Computed values

When a C atom (in C8H10O2Ru; bonded to O and Ru; one of 2 alike) of the adsorbed product of the step Ru(dmbd)(CO)3 → Ru(dmbd)(CO)2* + CO (dmbd = 2,3-dimethylbutadiene) on hydroxylated monoclinic HfO2(-111), with 2.3 terminal OH and 2.3 bridging OH per nm² (coverage 0.76 per nm²) is calculated with HSE06 ΔSCF on r2SCAN+rVV10 geometries (remark: its lab check passed, but had no case like this; the product may have lower forms), the core-level C 1s binding energy (from the vacuum level of the adsorbate-free surface, calibrated to one measured line) is 292.38 eV. We ran HSE06 ΔSCF on r2SCAN+rVV10 geometries on a C atom (bonded to 3 H and C) of intact adsorbed EtSH on chlorinated rutile TiO2(110), with 2.6 terminal Cl and 2.6 bridging Cl per nm² (coverage 0.87 per nm²) (remark: its lab check passed, but had no case like this) and found that its core-level C 1s binding energy (from the vacuum level of the adsorbate-free surface, calibrated to one measured line) is 290.73 eV.